First-principles data

- a 6-atom Fe cluster on monolayer WSe2, lowest flat-lying form: r²SCAN+rVV10 shortest Fe-Fe distance in the cluster 2.27 angstrom, shortest adsorbate–Se(surface) distance 2.42 angstrom, total Bader charge of the cluster 0.96 e, Hirshfeld net spin population N↑ − N↓ of the cluster 18.4 μ_B, energy to detach the cluster from the support with its shape held frozen (positive if bound) 3.02 eV